DFT results

## ZnInGaSe2S2 [C2], at 300 K
r2SCAN meta-GGA results
percentage ratio of third-order to harmonic forces under classical thermal sampling: 19
four-phonon share of heat-carrying phonon scattering in per cent: 8
wave-like tunneling share of κ_L in percent: 1

## MgSe2O5 [Pbcn, No. 60], at 300 K
r2SCAN meta-GGA results
κ_ph: 3.1 W m⁻¹ K⁻¹
k_L (no isotope scattering): 3.1 W m⁻¹ K⁻¹
lattice thermal conductivity at a crystallite size of 100 nm: 2.3 W m⁻¹ K⁻¹
lattice component of thermal diffusivity: 1.3 mm²/s
isochoric volumetric heat capacity: 2.34 MJ/(m³ K)
specific-heat-weighted anharmonic phonon linewidth in percent of frequency: 2.2

## TbWB4 [Pbam, No. 55]
r2SCAN meta-GGA results
√⟨u²⟩ per Cartesian component for Tb at 0 K: 0.028 Å
√⟨u²⟩ per Cartesian component for W at 0 K: 0.024 Å
√⟨u²⟩ per Cartesian component for B at 0 K: 0.052 Å

## MgTa2O6 [P321, No. 150], holes
r²SCAN with spin–orbit coupling results
thermoelectric power (TEP) at 300 K with doping of 1e+18 per cubic centimetre: 775 uV/K
thermoelectric power (TEP) at 300 K with doping of 1e+19 per cubic centimetre: 577 uV/K
thermoelectric power (TEP) at 300 K with doping of 1e+20 per cubic centimetre: 382 uV/K
thermoelectric power (TEP) at 300 K with doping of 1e+21 per cubic centimetre: 199 uV/K

## Cs3V2Br9 [P6_3/mmc, No. 194], at 300 K
r²SCAN+U+rVV10 results
grain-interior phonon thermal conductivity parallel to a at 100 nm grain size: 0.37 W m⁻¹ K⁻¹
κ_L ∥ b (within one 100 nm grain): 0.37 W m⁻¹ K⁻¹
lattice thermal conductivity κ_L of an individual 100 nm crystallite along the c axis: 0.39 W m⁻¹ K⁻¹

## PdSe2 [Pa-3]
r2SCAN meta-GGA results
phonon cutoff energy: 29 meV

## Sr4As2O [I4/mmm, No. 139]
r²SCAN+rVV10 results
√⟨u²⟩ per Cartesian component for Sr at 298 K: 0.116 Å
√⟨u²⟩ per Cartesian component for As at 298 K: 0.104 Å
√⟨u²⟩ per Cartesian component for O at 298 K: 0.176 Å

## MgCr2Se4 [Fd-3m, No. 227], at 300 K
r2SCAN meta-GGA results
heat-carrier mean free path (median): 130 nm
median group velocity of heat-carrying phonons: 2.5 km/s
median phonon lifetime (heat-carrying modes): 52 ps